## a-InGaO (In:Ga = 1:2), O atom (bonded to 2 In and 1 Ga; 2.80 Å from the defect) at interstitial H (charge -1; as H on metal; nearest metals Ga at 1.5 Å, Ga at 2.8 Å, Ga at 3.0 Å, Ga at 3.3 Å and In at 3.4 Å)
LAK on r2SCAN geometries results
remark: such values missed their lab check; a learned potential made the glass; usually not the lowest form at this charge
¹⁷O quadrupolar coupling constant C_Q: 5.07 MHz

## amorphous In-Ga-Zn oxide (In:Ga:Zn = 2:3:1), O atom (bonded to 1 In and 2 Ga; to 3 Ga without the defect; 2.46 Å from the defect) at interstitial H (charge -1; as a hydroxyl; nearest metals Ga at 2.4 Å, Ga at 2.5 Å, In at 2.6 Å, Ga at 2.7 Å and In at 2.9 Å)
r2SCAN results
remark: such values missed their lab check; a learned potential made the glass; it may ionize in a larger cell; metals trap two of the electrons, and in HSE06 such forms are almost never as stable as charge +1
¹⁷O quadrupolar coupling constant C_Q: 5.36 MHz
electric-field-gradient (EFG) asymmetry η: 0.18

## amorphous In-Ga-Zn oxide (In:Ga:Zn = 2:1:3), O atom (bonded to 3 In and 1 Zn; 3.07 Å from the defect) at an O vacancy (charge +2; the missing O was bonded to 2 In and 2 Zn; nearest metals Zn at 1.8 Å, In at 2.6 Å, Zn at 2.6 Å, In at 2.7 Å and In at 3.4 Å)
r2SCAN results
remark: not checked against measurements; a learned potential made the glass; includes a lasting rearrangement of the glass; without the cell's charged background, about 0.2 eV higher per unit of positive charge; with the core hole its sign may differ
ΔE<sub>B</sub>(O 1s, initial state) with respect to the pristine-film O average: 0.37 eV
initial-state chemical shift of the O 1s XPS binding energy from the same atom's defect-free value: -0.37 eV

## cubic nickel monoaluminide (NiAl) (Pm-3m, #221), one He atom captured by the Ni monovacancy, He neighbors: 8 Al + 6 Ni, incl. vacancy formation energy, μ(He) from He(g), μ(Ni) from elemental Ni
r2SCAN results
remark: not checked against measurements
dissolution energy neglecting zero-point vibrations: 3.05 eV
heat of solution with zero-point correction: 3.14 eV

## manganese substituting for cobalt at the B20 CoSi(001)–O-terminated α-quartz SiO<sub>2</sub>(0001) coincidence interface, one solute per 1.54 nm² of interface, lattice-matched at 8:7 surface cells with a 0° twist, mismatch strain of 2.9% and 1.8% taken up by SiO<sub>2</sub>
RPBE results
remark: the same calculation in r2SCAN missed its lab check; an idealized interface, with no sites tried inside the SiO2; the partner has distorted; the host has moments that may be an artifact; the interface was relaxed in a higher electronic state; the conductor would break within itself first; the fracture surfaces are metastable; the bare oxygen-rich face may have a lower form
free-surface minus interface segregation energy per solute atom (Rice-Wang, negative = embrittling), with the solute on the CoSi fracture surface: 0.10 eV

## the gas-phase insertion Sn(CH3)4 + SiF2 → Sn(SiF2CH3)(CH3)3
transition-state theory with Eckart tunneling on CCSD(T)//ωB97X-D3(BJ) results
remark: the same calculation in ωB97M-V missed its lab check on rates; may be far slower at low pressure; its basis overbinds saddles with such heavy atoms, so the barrier is probably too low
log10 of the bimolecular rate constant in cm³/(molecule·s) at 100 °C (high-pressure limit): -26.2
log10 of the bimolecular rate constant in cm³/(molecule·s) at 200 °C (high-pressure limit): -23.7
log10 of the bimolecular rate constant in cm³/(molecule·s) at 300 °C (high-pressure limit): -22.0
log10 of the bimolecular rate constant in cm³/(molecule·s) at 400 °C (high-pressure limit): -20.8

## tetragonal Au<sub>2</sub>InLu<sub>2</sub> (P4/mbm, #127)
LAK results
remark: not checked against measurements; the lattice has imaginary phonons at 295 K in one or more functionals
ρ₀λ product along a (constant mean free path approximation): 27.6 ×10⁻¹⁶ Ω m²
product of bulk resistivity and electron mean free path for current along c, with constant mean free path: 8.89 ×10⁻¹⁶ Ω m²
direction-averaged ρ₀λ product (constant mean free path approximation): 16.2 ×10⁻¹⁶ Ω m²

## first transition state in the aqueous cleavage of the Si-Ge bond of SiH2-Ge on an edge of a ten-atom cage cut from silicon and capped with H, as on a (100) face, with Si elsewhere (a cluster model of SiGe) by OH⁻, 3 further explicit waters, etchant at 1 mol/L, direct path with no adduct; at this point: Si-O forms, Si-Ge breaks and H transfer
ωB97M-V/SMD//B3LYP-D4 results
WBI of the Si–Ge bond to the leaving group: 0.80
intrinsic atomic orbital (IAO) charge on the Si center: 0.47 e
IAO charge on the leaving Ge: -0.20 e
WBI of the forming Si–O bond: 0.23

## near-interface Si dangling bond with three C neighbours in SiO<sub>2</sub> on the polar 4H-SiC surfaces, 0.8 Å into the 4H-SiC from interface 1, the Si face, (0001), of 4H-SiC against SiO2, total charge 0, reaction: among the atoms of Si-H + H2S, a step that breaks Si-H and S-H and forms Si-H, Si-S and O-H
HSE06 results
remark: one path at one site in one model; a more direct path may be much lower; not checked against measurements
activation energy of the forward reaction: 1.45 eV
reverse energy barrier: 0.55 eV

## cubic ordered Ga<sub>0.25</sub>Al<sub>0.75</sub>P (P-43m, #215), rhodium substituting for gallium, ordered phase of the alloy
r2SCAN results
QTAIM charge of the Rh atom with the defect in the +2 charge state: 0.03 e
QTAIM charge of the Rh atom with the defect in the +1 charge state: 0.05 e
QTAIM charge of the Rh atom with the defect in the -1 charge state: 0.07 e

## O in place of N at the 180° domain wall on (11-20) in wurtzite GaN, the armchair inversion boundary, charge +1, one defect per 114 Å² of wall, wall moving held flat
LDA on r2SCAN+rVV10 geometries results
remark: not checked against measurements
E<sub>b</sub> of the pristine domain wall (same wall area): 2.277 eV

## N(CH<sub>3</sub>)<sub>3</sub> release from AlH<sub>3</sub>(N(CH<sub>3</sub>)<sub>3</sub>)* on Ru(0001) precovered with 9.8 O per nm², leaving AlH<sub>3</sub>* and N(CH<sub>3</sub>)<sub>3</sub>*, simulation cell of 1.02 nm² in the surface plane
harmonic transition-state theory on rev-vdW-DF2 results
remark: this method missed its lab check on clean surfaces' barriers; the barrier may be too high, as the path starts above the reactants' lowest state; any barrier to entering the layer is left out; may be too fast, as any rise to the separated fragments isn't counted
base-10 logarithm of the reaction probability per incident gas molecule at 300 °C, if not blocked by the layer: 0.0

## boron grain boundary diffusion in fcc rhodium at the Σ9 (114)[1-10] symmetric tilt GB
RPBE results
remark: the same calculation in r2SCAN missed its lab check
interstitial B migration energy along [1-10]: 0.87 eV
interstitial B migration energy along [22-1]: 2.01 eV

## the reaction MoOCl4(g) + 4 Al(CH3)3(g) → Mo(s) + 4 Al(CH3)2Cl(g) + CO(g) + 3 CH4(g)
RPBE//rev-vdW-DF2 results
remark: this method missed its lab check, putting depositions too far uphill
ΔE<sub>el</sub> for the reaction: -4.02 eV
free energy change of the reaction at 200 °C, 1 bar of each gas: -5.77 eV
free energy change of the reaction at 300 °C, 1 bar of each gas: -6.13 eV
free energy change of the reaction at 400 °C, 1 bar of each gas: -6.48 eV

## silicon (Si), pair made of substitutional selenium and a hydrogen interstitial, charge 0, spin 1/2, about C3v symmetry, nucleus: Si with 4 Si at 2.35 to 2.36 Å, 3.86 Å from the atom with the most spin, mean of 3 alike
PBEsol on HSE06 geometries results
remark: the cell is far too small for this state
net spin within the atom's Voronoi cell: 0.009 electrons

## gaseous TaO(OH)(OtBu)2, name: bis(tert-butoxo)(hydroxo)oxotantalum
ωB97M-V//ωB97X-D3(BJ) results
proportion of O 2p character in the vertically ionised molecular orbital: 69 %
proportion of C 2p character in the vertically ionised molecular orbital: 23 %
proportion of H 1s character in the vertically ionised molecular orbital: 4 %
root-mean-square radius of the orbital emptied on vertical ionisation: 2.5 Å

## a-InGaZnO (In:Ga:Zn = 4:1:1), Zn atom (bonded to 4 O at 1.84 to 2.05 Å), pristine, quenched model 6
r2SCAN results
remark: such values missed their lab check; a learned potential made the glass
C_Q (e²qQ/h) of ⁶⁷Zn: -28.4 MHz
electric-field-gradient (EFG) asymmetry η: 0.56

## adsorbed atomic C on Si-terminated NiSi<sub>2</sub>(111) precovered with CO at 7.8 × 10¹⁴ cm⁻², simulation cell of 1.15 nm² in the surface plane
rev-vdW-DF2 results
remark: the surface itself rearranges; the layer has a lower arrangement that the search missed; the layer is metastable
net Bader charge of the adsorbate: -2.12 e
ΔΦ (after minus before adsorption): 0.08 eV
highest harmonic wavenumber of the adsorbate: 617 cm⁻¹

## reaction Ru(acac)3* → Ru(CH3C(O)CC(CH3)O)(acac)2* + H* on Al-terminated RuAl(100) precovered with 4.3 C2H5 per nm², 1.61 nm² cell, acac: acetylacetonate
RPBE//rev-vdW-DF2 results
apparent activation barrier, referenced to the gas-phase reactant: 6.37 eV
ΔE<sub>TS</sub> relative to the clean surface (gas-phase reference for both): 4.21 eV

## fluorinated monoclinic HfO2(-111), with 18.3 F per nm², Al atom (bonded to 3 Cl, and to F of the surface) of intact adsorbed AlCl3, coverage 0.76 per nm²
r2SCAN ΔSCF on r2SCAN+rVV10 geometries results
remark: its lab check passed, but had no case like this; the surface is metastable, as it has a lower form; its calibration, in a metal, may not carry over; a bond of the surface opens
binding energy E<sub>b</sub> of the aluminum 2p3/2 level with respect to the vacuum level of the surface without adsorbates (calibrated to one measured line): 82.16 eV

## alpha-quartz silicon dioxide, pair made of tin substituting for silicon and zirconium substituting for silicon, charge +1, spin 1/2, about C1 symmetry, nucleus: Zr with 6 O at 1.89 to 2.74 Å, part of the defect, 2.33 Å from the atom with the most spin
DD-PBE0 on HSE06 geometries results
remark: the isotropic part lacks core polarization
⁹¹Zr dipolar hyperfine term T (A∥ = a<sub>iso</sub> + 2T): 0.23 MHz

## O vacancy in the interfacial region of orthorhombic Hf<sub>0.5</sub>Zr<sub>0.5</sub>O<sub>2</sub>(100) on amorphous Al<sub>2</sub>O<sub>3</sub>, 0.1 Å into the orthorhombic Hf0.5Zr0.5O2 from interface 2, at a site bonded to 1 Al + 1 Hf + 1 Zr
HISS results
remark: one site in one model; a metastable level in HSE06; the same calculation in HSE06 missed its lab check
E<sub>t</sub> − E<sub>V</sub> (+2/+1, o-Hf<sub>0.5</sub>Zr<sub>0.5</sub>O<sub>2</sub>): 5.33 eV
E<sub>t</sub> − E<sub>V</sub> (+1/0, o-Hf<sub>0.5</sub>Zr<sub>0.5</sub>O<sub>2</sub>): 4.74 eV

## the reaction Hf(MeCp)* → Hf(cyclo[C(CH2)CHCHCHCH])* + H* on Si-terminated HfSi(210) (axes b < c < a)
harmonic transition-state theory on r2SCAN+rVV10//rev-vdW-DF2 results
remark: the same calculation in rev-vdW-DF2 missed its lab check on barriers; the barrier may be too low, as DFT didn't follow the whole path
decadic logarithm of the forward rate coefficient in s⁻¹ at 200 °C: 5.8
decadic logarithm of the forward rate coefficient in s⁻¹ at 300 °C: 6.9
decadic logarithm of the forward rate coefficient in s⁻¹ at 400 °C: 7.7
common logarithm of the rate constant of the back reaction in s⁻¹ per site, at 300 °C and unit coverages: 6.8

## H_i defect in amorphous In-W oxide, cation ratio In:W = 5:1, site-averaged
r2SCAN + transition-state theory results
remark: a learned potential made the glass; not checked against measurements; leaves out hops that are too fast for the theory, which lowers the mean
log10 proton-transfer rate constant (s⁻¹) at 250 °C, O–H···O → O···H–O, lowest-barrier hop, q = +1: 5.8
log10 proton-transfer rate constant (s⁻¹) at 400 °C, O–H···O → O···H–O, lowest-barrier hop, q = +1: 7.3

## clean rutile TiO<sub>2</sub>(110), Cl atom (in Cl3Si; bonded to Si; Cl-Si 2.01 Å; one of 2 alike) of the adsorbed product of the step Si2Cl6 → SiCl3* + SiCl3* (SiCl3 = trichlorosilyl), adsorbate coverage of 0.87 per nm²
PBEsol ΔSCF on r2SCAN+rVV10 geometries results
remark: not checked against measurements; the product may have lower forms
Cl 2p3/2 binding energy shift relative to Cl bonded to Si in gas-phase Si<sub>2</sub>Cl<sub>6</sub>: -1.06 eV

## freestanding (011)-oriented ZrO<sub>2</sub> thin film 8 cation layers thick, cut from the ferroelectric orthorhombic Pca2_1 phase, polar axis: c, cell: 1x2 (76 Å²), positive face: F⁻ added, negative face: F replaces O, 1 of each per cell
r2SCAN+rVV10 results
remark: not checked against measurements; the bare film is only metastable; it may have no barrier to the lower form; only metastable
IP − IP_bare (each from the bulk valence band edge and averaged over both faces): 1.12 eV

## a-InGaZnO (In:Ga:Zn = 3:1:1), O atom (bonded to 3 In at 2.05 to 2.18 Å), pristine, quenched model 8
r2SCAN results
remark: such values missed their lab check; a learned potential made the glass
¹⁷O quadrupolar coupling constant C_Q: 5.15 MHz
electric-field-gradient (EFG) asymmetry η: 0.47

## bare tetragonal SrTiO3(001), TiO2-ended, ordered monolayer of the thiol C12H26S (R-SH → RS* + H*, R = dodecyl, H* on a surface anion)
optB88-vdW on rev-vdW-DF2 geometries results
remark: this kind of calculation missed its lab check; at one density or more, protons moved, so the layer isn't quite the equation's product
grafting density that minimizes the energy per molecule (candidates 3.3 and 4.95): 4.95 molecules/nm²

## wurtzite GaN (P63mc), Mn on Ga's site next to Si on Ga's site, charge 0, Cs symmetry, local vibrational mode: the highest of 8, mainly a stretch of N-Si
r2SCAN results
normalized kinetic energy distribution (KED) weight in the mode for a neighboring N atom 1.74 Å away from the defect's Si: 0.70
fractional contribution of the defect's silicon atom to the kinetic energy of the mode: 0.23
vibration angle of the defect's Si atom with respect to the c-axis: 6 deg

## otherwise saturated H/Si(110) surface, reaction AsH2* + H* → AsH* + H2(g) (elimination from an adsorbed fragment; the group's H leaves with the other site's H) at two bonded surface atoms (Ge-AsH2 and Ge-H), periodic cell with a 1.25 nm² cross section
r2SCAN+rVV10 results
remark: not checked against measurements; the path's product lies well above the lowest
reaction energy ΔE with the products at infinite separation: 1.75 eV
ΔE<sub>rxn</sub> to the adsorbed products, prior to product desorption: 1.70 eV
energy required to desorb the gaseous product: 0.04 eV

## a-InZnO (In:Zn = 5:1), O atom (bonded to 3 In and 1 Zn; 2.69 Å from the defect) at interstitial H (charge -1; as a hydroxyl; nearest metals In at 2.6 Å, In at 3.0 Å, In at 3.0 Å, In at 3.3 Å and In at 3.3 Å)
LAK on r2SCAN geometries results
remark: such values missed their lab check; a learned potential made the glass; the structure isn't a minimum in HSE06; it may ionize in a larger cell; metals trap two of the electrons, and in HSE06 such forms are almost never as stable as charge +1; includes a lasting rearrangement of the glass
¹⁷O quadrupolar coupling constant C_Q: -1.83 MHz

## gallium(III) arsenide (GaAs), interstitial arsenic, overall spin moment 0 μB when the defect charge is +1, 1 μB when it is 0, metastable arrangement when it is +1
r2SCAN results
remark: such energies were too low in their lab check
vertical emission energy for radiative capture of an electron by the defect in charge state +1: 0.65 eV
Franck-Condon photoionization energy for electron release from charge 0: 0.95 eV
vertical photoionization energy for hole emission from charge state +1: 0.30 eV